Q: What does r2SCAN+rVV10 give for matlockite-type BaIF (No. 129)?
A: The per-axis rms displacement of Ba atoms from equilibrium at 0 K is 0.040 angstrom, the per-axis rms displacement of I atoms from equilibrium at 0 K is 0.044 angstrom and the per-axis rms displacement of F atoms from equilibrium at 0 K is 0.068 angstrom.